DFT results

Task: estimate the rev-vdW-DF2 result for Al(CH3)3 on aluminum-terminated γ-TiAl(110) with a pre-existing titanium coverage of 19.0 atoms per nm² (surface cell area 1.37 nm²) (remark: the surface itself rearranges; the layer rearranges into a lower form than its reference).
Answer: minimum adsorbate–surface Al–Ti distance 2.72 Å, minimum adsorbate–surface C–Ti distance 2.23 Å, minimum adsorbate–surface H–Ti distance 2.12 Å and longest Al-C bond length in the adsorbate 2.14 Å

Q: What does DFT-HSE06 give for N on O's site in a stack of amorphous HfO2 between Ru(0001) electrodes (4.9 angstrom from the electrode's outer atomic plane at interface no. 1, inside non-crystalline HfO2, bonding partners 3 Hf, 10.5×10¹³ per square centimetre) (remark: one site in one model; includes a wider rearrangement of the stack; run without spin; not checked against measurements)?
A: The defect formation energy at the electrode Fermi level, referenced to N2 and O2 molecules is 3.67 eV.